Computed values

| Compound | Symmetry | System | Functional | Remark | Result |
|---|---|---|---|---|---|
| free pair of neutral copper and cesium atoms | - | lowest-energy state found, with respect to the isolated atoms | scalar-relativistic MP2 | not checked against measurements | interaction energy (1.4 Å apart) 27.28 eV; interaction energy (1.5 Å apart) 17.50 eV; interaction energy (1.6 Å apart) 11.07 eV; interaction energy (1.8 Å apart) 4.103 eV; interaction energy (2 Å apart) 1.137 eV; interaction energy (2.2 Å apart) -0.209 eV |
| a free-standing (100) film of 6 cation layers cut from monoclinic (P21/c) ZrO2 | - | with 1 × (O added as a peroxide) on each face per 28 Å² cell | r²SCAN+rVV10 | not checked against measurements | surface energy (mean of both faces, relative to the crystal and free O2 at 0 K) 2.1 J/m2; energy relative to the bulk monoclinic (P21/c) phase and free O2 at 0 K 618.3 meV per cation; energy change from the bare film (per O added as a peroxide, taking up O2, negative if favorable) 0.337 eV; magnitude of the difference between its faces' vacuum levels 0.00 eV; change in ionisation energy from the bare film (from the bulk band edge, mean of both faces) 0.10 eV |
| gas-phase H2 activation by Pt(PF3)3 through oxidative addition to yield PtH2(PF3)3 | - | - | ωB97X-D3(BJ) | the path may end in a higher isomer of the product | Hirshfeld charge on the Pt in the product 0.06 e |
| wurtzite ZnO (10-10) slab model (space group P63mc, 6 cation layers, no substrate) | - | 2×1 slab, coverage of 3 HF per 34 Å² on each face | one-shot HSE06 on r²SCAN+rVV10 orbitals and geometries | this method missed its lab check; sensitive to the arrangement of H; the k-mesh can miss a band edge | ionisation energy (from the bulk band edge, mean of both faces) 7.47 eV |
| single-layer InSe capped with an antiparallel CdBr2 monolayer in the AbbA CbA arrangement | - | stacking notation starts at the bottom, capitals mark anions, common in-plane lattice imposed on the layers | rev-vdW-DF2 | not checked against measurements | valence band maximum relative to the vacuum above -6.075 eV; conduction band minimum relative to the vacuum above -4.662 eV |
| gaseous ZnMe(NC4H8) | - | name: methyl(pyrrolidino)zinc | PBE0-D3(BJ)//ωB97X-D3(BJ) | not checked against measurements; the ion is at best metastable | adiabatic electron affinity -0.22 eV; anion vertical detachment energy 0.67 eV |
| Si (silicon) | - | pair made of a F interstitial defect and a substitutional Zn atom (F_i–Zn_Si), charge 0, spin 1/2, about Cs symmetry, nucleus: F with 1 Si at 1.65 Å and 1 Zn at 2.07 Å, part of the defect, 2.89 Å from the atom with the most spin | DFT-HSE06 | in a test radical the isotropic part was over 25% off the all-electron value | principal ¹⁹F hyperfine value (smallest in size) 45.7 MHz; principal ¹⁹F hyperfine value (middle in size) 48.0 MHz; principal ¹⁹F hyperfine value (largest in size) 88.0 MHz; core-polarization part of the isotropic ¹⁹F hyperfine coupling -8.20 MHz |
| freestanding HfO2 thin film with (111) surfaces and 5 cation layers derived from the cubic P-43m structure | - | at +3% biaxial strain, bare, held to its symmetry | r²SCAN+rVV10 | not checked against measurements | energy of the equally strained crystal that it was cut from relative to the bulk monoclinic (P21/c) phase without strain 202.6 meV per cation |
| reaction 8 Al(C2H5)3(g) + RuCl2(CO)3(g) → RuAl6(s) + 2 AlCl(g) + 12 C2H4(g) + 12 C2H6(g) + 3 CO(g) | - | - | ωB97M-V with measured sublimation enthalpies and rev-vdW-DF2's formation energy of the solid | this method missed its lab check | reaction enthalpy at 298 K 1.52 eV |
| Cu(111) with an adatom | - | reaction Cu(CH3COO)* + CH3COOH(g) → Cu(CH3COO)2* + 0.5 H2(g) at the added Cu atom (originally bonded to 3 Cu), 1.37 nm² cell | RPBE//r²SCAN+rVV10 | not checked against measurements | reaction energy of the ligand's uptake 0.43 eV |
| the gas-phase reaction SBr2 → SBr + Br | - | - | ωB97M(2)//PBE0-D3(BJ) | not checked against measurements | bond dissociation enthalpy at 298 K 201.6 kJ/mol |
| gas-phase reaction e + TaHCl4 → TaCl4 + H⁺ + 2e | - | - | r²SCAN-D4//ωB97X-D3(BJ) | not checked against measurements | thermochemical threshold energy at 0 K 16.10 eV |
| t-Hf0.5Zr0.5O2 (space group P42/nmc) with 6.25% Al on cation sites, 1.56% compensating V_O and 3.12% uncompensated V_O, each per O site | - | unstressed, disorder represented by a single Hf15Zr15Al2O61 quasirandom cell | DFT (LDA) | the same calculation in r2SCAN+rVV10 missed its lab check | energy relative to the polar Pca21 phase 12.4 meV per formula unit |
| MgO (magnesium oxide) | - | Sn substituting for Mg (SnMg), defect charge +2, concentration 1e20 cm⁻³, carrier-phonon scattering not included | PBEsol (partly with r²SCAN force constants) + T-matrix and Boltzmann transport | the same calculation in r2SCAN missed its lab check on dopants that give free carriers; the defect's scattering is probably a little low | mean phonon-defect scattering rate from the force-constant change alone (2 THz) 0.11 ns⁻¹; mean phonon-defect scattering rate from the force-constant change alone (3 THz) 0.61 ns⁻¹; mean phonon-defect scattering rate from the force-constant change alone (4 THz) 1.6 ns⁻¹; mean phonon-defect scattering rate from the force-constant change alone (6 THz) 8.9 ns⁻¹; mean phonon-defect scattering rate from the force-constant change alone (8 THz) 69 ns⁻¹; mean phonon-defect scattering rate from the force-constant change alone (12 THz) 200 ns⁻¹ |
| uncovered (0001) face of ruthenium | - | C atom (in C14H17Ru; bonded to 3 H and C) of the adsorbed product of the step Ru(EtCp)2 → C14H17Ru* + H* (Ru(EtCp)2 dissociates at a C-H bond of an ethyl's CH3), coverage 0.99 × 10¹⁴ cm⁻² | r²SCAN ΔSCF on r²SCAN+rVV10 geometries | not checked against measurements; the product may have lower forms; the hole is probably overscreened in this small cell; a charge-transfer final state, so the main line may lie higher | core-level C 1s binding-energy shift (relative to C bonded to 3 H and C in gaseous Ru(EtCp)2, after adding the adsorbate-free surface's work function) 0.74 eV; final-state (screening) part of the C 1s shift (relative to C bonded to 3 H and C in gaseous Ru(EtCp)2, after adding the adsorbate-free surface's work function) -1.10 eV |
| molecule of N2 occupying an interstice in an amorphous oxide of In and Zn in the atomic ratio 1:2 | - | averaged over sites bordering voids, Fermi level at the bottom of the conduction band, N2 gas as reference | DD-PBE0 | a learned potential made the glass; not checked against measurements; without dispersion | formation energy (charge 0) 1.68 eV |
| the reaction TaBr5* → TaBr4* + Br* on Si-terminated TaSi2(10-12) | - | - | harmonic transition-state theory on r²SCAN+rVV10//rev-vdW-DF2 | the same calculation in rev-vdW-DF2 missed its lab check on barriers | log10 of the forward rate constant in s⁻¹ (200 °C) 10.2; log10 of the forward rate constant in s⁻¹ (300 °C) 10.6; log10 of the forward rate constant in s⁻¹ (400 °C) 10.9; log10 of the backward rate constant in s⁻¹ (300 °C, per site at unit coverages) 1.6; log10 of the reaction probability per collision from the gas (300 °C) 0.0 |
| hexagonal Ti3Rh2In3 | P-62m, #189 | r2SCAN-relaxed structure | LAK + Boltzmann transport with a constant mean free path | the same calculation in r2SCAN missed its lab check; a component's sign depends on the scattering that is assumed; so anisotropic that a polycrystal's value can lie far from the mean | ordinary weak-field Hall coefficient at 295 K (negative if electron-like) (field along a) -1.62 ×10⁻¹⁰ m³/C; ordinary weak-field Hall coefficient at 295 K (negative if electron-like) (field along c) -28.6 ×10⁻¹⁰ m³/C; ordinary weak-field Hall coefficient at 295 K (negative if electron-like) (averaged over directions) -10.6 ×10⁻¹⁰ m³/C |
| CH4 adsorbed on Rh(111) with a precoverage of 6.0 CH3 nm⁻² | - | lateral cell area: 1.01 nm² | rev-vdW-DF2 | this method missed its lab check on clean surfaces; the search may have missed a lower arrangement of the layer | adsorption energy (negative if bound) -0.17 eV; change in adsorption energy from the clean surface (positive if weaker) -0.02 eV |
| attack of two HF molecules in water that cleaves the Si–O bond of Si(OH)3-OSiH3 (a molecular model of SiO2) | - | microsolvated by 3 additional H2O, c(preassociated etchant) = 1 mol/L, associative path | DLPNO-CCSD(T)/CBS//B3LYP-D4 plus ωB97M-V/SMD solvation | this method missed its lab check | Gibbs energy of the reactant complex relative to the separated reactants (25 °C) 29.6 kJ/mol; Gibbs energy of the first transition state relative to the separated reactants (Si-F forms and H transfer, 25 °C) 66.6 kJ/mol; Gibbs energy of the first intermediate relative to the separated reactants (adduct, 25 °C) 50.7 kJ/mol; Gibbs energy of the second transition state relative to the separated reactants (3 H transfers, 25 °C) 59.2 kJ/mol; Gibbs energy of the second intermediate relative to the separated reactants (adduct, 25 °C) 44.8 kJ/mol; Gibbs energy of the product complex relative to the separated reactants (25 °C) 11.2 kJ/mol |
| aqueous-phase [Co(SO4)(OH)(H2O)4]− | - | octahedral, quartet, ligand bound by 1 sulfuryl O; ligand, in any protonation state: sulfate | ωB97M-V/SMD//B3LYP-D4 with 12 explicit outer waters | - | total intrinsic atomic orbital charge on the outer waters -0.20 e |
| bare Mo(110) | - | Mo(CO)6 adsorbed on a full inhibitor layer of 1-hexyne (bound by BuCCH → C6H9* + ½ H2; 5.9 per nm²), 1.54 nm² cell | r²SCAN+rVV10 | not checked against measurements | molecular adsorption energy (negative if bound) -0.35 eV |
| charge-compensated Er-doped tetragonal HfO2 (P42/nmc) with Er on 6.25% of cation sites and vacancies on 1.56% of O sites | - | unstressed, disorder represented by a single Hf30Er2O63 quasirandom cell | r²SCAN+rVV10 | - | effective coordination number of Er 7.7; mean bond length of Er 2.306 Å; effective coordination number of Hf 6.7; mean bond length of Hf 2.142 Å; effective coordination number of O 3.4; mean bond length of O 2.150 Å |
| an adlayer of CH on Si-terminated C49-TiSi2(021) (axes a < c < b) | - | 1.36 nm² cell | RPBE//rev-vdW-DF2 | not checked against measurements; the surface itself rearranges | mean formation energy per adsorbate (9.6 per nm², against CH4(g) and H2(g)) 1.80 eV; mean formation energy per adsorbate (11.1 per nm², against CH4(g) and H2(g)) 1.88 eV; mean formation energy per adsorbate (11.8 per nm², against CH4(g) and H2(g)) 1.98 eV |
| bare TiN(100) versus amorphous SiO2 with 4.1 OH per nm² | - | initial uptake of RuO4 after the inhibitor 1,2,4-triazole (100 Pa; a layer with a one-molecule gap in each cell wherever it stays), precursor at 10 Pa | transition-state theory on r²SCAN+rVV10 (no better than guessing on published processes) | this method missed its lab check on sticking probabilities; first steps on ideal surfaces, not a film's selectivity; one patch of a glass that a learned potential made; the limits are for a further step that takes 1 s or no time; the slab has a lower form; this approach missed its lab check on selectivity; uptake on TiN(100) may be too high | lower limit of log10 of the uptake rate on TiN(100) over that on SiO2 (150 °C) 11.3; lower limit of log10 of the uptake rate on TiN(100) over that on SiO2 (250 °C) 10.0; lower limit of log10 of the uptake rate on TiN(100) over that on SiO2 (350 °C) 9.1; upper limit of log10 of the uptake rate on TiN(100) over that on SiO2 (150 °C) 23.4; upper limit of log10 of the uptake rate on TiN(100) over that on SiO2 (250 °C) 22.0; upper limit of log10 of the uptake rate on TiN(100) over that on SiO2 (350 °C) 21.1 |
| surface reaction cyclo[C(CH3)CH2CH2CH2CH2](ads) → cyclo[C(CH3)CH2CH2CH2CH](ads) + H(ads) on Ir(211) | - | - | harmonic transition-state theory on optB88-vdW//rev-vdW-DF2 | the same calculation in rev-vdW-DF2 missed its lab check on barriers | log10 of the forward rate constant in s⁻¹ (200 °C) 12.3; log10 of the forward rate constant in s⁻¹ (300 °C) 12.4; log10 of the forward rate constant in s⁻¹ (400 °C) 12.5; log10 of the backward rate constant in s⁻¹ (300 °C, per site at unit coverages) 3.7 |
| gas-phase dissociative electron attachment e⁻ + SiH2(OMe) → SiH(OMe) + H⁻ | - | - | ωB97M-V//ωB97X-D3(BJ) | not checked against measurements | thermochemical threshold energy at 0 K 1.41 eV |
| Σ59 (7-13)[11-2] symmetric tilt grain boundary in rock-salt ZrN | - | - | DFT-r2SCAN | not checked against measurements | grain boundary energy 2.276 J/m²; excess volume per area 0.70 Å |
| the gas-phase ligand exchange PtF6 + AlH(CH3)2 → PtHF5 + Al(CH3)2F | - | - | ωB97X-D3(BJ) | a species has a lower, rearranged form | Pt-H distance (new bond in the first product) 1.54 Å; Pt-H Mayer bond order (new bond in the first product) 0.87; Hirshfeld charge on the Pt in the first product 0.90 e |
| initially bare CoSi2(111), ending in a Si-Co-Si trilayer, after adsorbing 3.6 F per nm² | - | removal of one surface atom as SiF4(g), A = 1.10 nm² per surface cell | rev-vdW-DF2//r²SCAN+rVV10 | not checked against measurements; an upper bound | removal energy (at the easiest site found, with any ligands taken from the surface) 0.87 eV |
| amorphous ternary oxide containing indium and gallium in a mole ratio of 1 to 5 | - | O atom (bonded to 1 In and 2 Ga; 3.50 Å from the defect) at interstitial H (charge -1; as H on metal; nearest metals Ga at 1.7 Å, Ga at 1.8 Å, Ga at 2.3 Å, Ga at 2.8 Å and In at 3.3 Å) | DFT-r2SCAN | not checked against measurements; a learned potential made the glass; usually not the lowest form at this charge; without the cell's charged background, about 0.2 eV higher per unit of positive charge; with the core hole its sign may differ | initial-state O 1s binding-energy shift (relative to its element's mean in the defect-free film) -0.08 eV; initial-state O 1s binding-energy shift (relative to the same atom without the defect) -0.09 eV |
| pristine RuAl (110) facet | - | surface Ru atom (bonded to 6 Al and 4 Ru, and to S of the adsorbate; 0.2 Å above the adsorbate-free surface's top heavy atom; one of 2 alike) beside reacted SF4 (split into FS (on Ru), F (on Al) and 2 × F (on Al and Ru)), coverage 1.00 × 10¹⁴ cm⁻² | r²SCAN ΔSCF on r²SCAN+rVV10 geometries | its lab check passed, but had no case like this; its calibration, in a metal, may not carry over; other products may be lower | core-level Ru 3d5/2 binding energy (from the Fermi level, calibrated to one measured line) 279.08 eV |